Computed values

formula  symmetry  functional  result
trigonal Cs₃AgCr₂O₈  P3̄m1, no. 164  r2SCAN shifted to the HSE06 gap  ordinary-ray index of refraction at a wavelength of 589 nm 2.00; refractive index along the c axis at 589 nm 1.99
monoclinic Ag₂PbMnBr₈  P2/m, no. 10  r2SCAN+U+rVV10  centroid of the occupied Mn 3d PDOS (EF = 0) -3.50 eV; Br 4p PDOS per atom integrated over occupied states 5.4; centroid of the occupied Br 4p PDOS (EF = 0) -2.28 eV
monoclinic SrRhZn₃  C2/m, no. 12  DFT (r2SCAN)  formation energy -0.4 eV/atom
tetragonal HfNbNi₂Si₄  P4mm, no. 99  DFT (r2SCAN)  formation energy -0.6 eV/atom